crystal	symmetry	functional	B0 [GPa]
tetragonal Nb3 Pt1 Rh2	P4/mmm, No. 123	r2SCAN	241
tetragonal As4 Mg1	P4_12_12, No. 92	r2SCAN	49
tetragonal Ga1 Ir1 Mn2	P4/mmm, No. 123	r2SCAN	156
cubic Al1 Ca12 Zn6	Im-3, No. 204	r2SCAN	28
monoclinic Cl3 Zr1	C2/m, No. 12	r2SCAN+rVV10	21
hexagonal P1 Sc1 Zr1	P-62m, No. 189	r2SCAN	127
rhombohedral La1 Rh2 Sb1	R-3m, No. 166	r2SCAN	96
Ti5TaC3	C2/m	r2SCAN	207
Nd2(C2O4)3·6H2O	P-1	r2SCAN+rVV10	34
monoclinic Au2 Mn1 Pd6	C2/m, No. 12	r2SCAN	168
PtP2O7	P-1	r2SCAN	78
monoclinic C4 Sc5 Ta1	C2/m, No. 12	r2SCAN	132
tetragonal Cr3 O16 Ru1 Sr8	I422, No. 97	r2SCAN+U	136
C15 KBi2	-	r2SCAN+rVV10	34
monoclinic Mn1 Rh1 Te4	P2/m, No. 10	r2SCAN+rVV10	45
CaCoF5	C2/c	r2SCAN+U	79